First-principles data

Task: estimate the DD-PBE0 on HSE06 geometries result for an O dopant on a N site next to a B antisite on the N site in h-boron nitride (at the measured lattice, charge 0, spin 1/2, about C1 symmetry, nucleus: B with 3 B at 1.55 to 1.58 Å, part of the defect and with the most spin).
Answer: isotropic ¹¹B hyperfine coupling a 30.2 MHz, axial ¹¹B hyperfine coupling b (A∥ = a + 2b) 24.4 MHz, quadrupole coupling eQVzz/h of ¹¹B 4.47 MHz and net spin on the atom (in its Voronoi cell) 0.432 electrons